Calculated properties

With PBEsol, we obtain for Fe3Pt2Co3 [P-4m2] (-1% biaxial strain in the (001) plane) a net spin moment of 1.7 Bohr magnetons per atom.
Calculations on VWO5 [Pmn21] with WC yield a net spin moment of 0.1 Bohr magnetons per atom.
Calculations on Mn2Fe3Pt3 [Pmm2] (on the lattice of Mn2Fe3Co3) with LDA yield a net spin moment of 0.0 Bohr magnetons per atom.
Calculations on orthorhombic Mn-Ni-Zn compound MnNi2Zn [Pmmm, #47] with PBE yield a net spin moment of 1.1 Bohr magnetons per atom.
With PBE+U, we obtain for Sr3CuCrO6 [C2/c] a net spin moment of 0.0 Bohr magnetons per atom.
Calculations on tetragonal Co-Pt-Ni compound CoPt2Ni9 [P4/mmm, #123] with PBE yield a net spin moment of 0.7 Bohr magnetons per atom.
With PBE+U, we obtain for CsK2Ni2O4 [Cmcm] a net spin moment of 0.1 Bohr magnetons per atom.
With PBE, we obtain for tetragonal gadolinium copper oxide (Gd2CuO4) [I4/mmm, #139] (-3% biaxial strain in the (001) plane) a net spin moment of 2.0 Bohr magnetons per atom.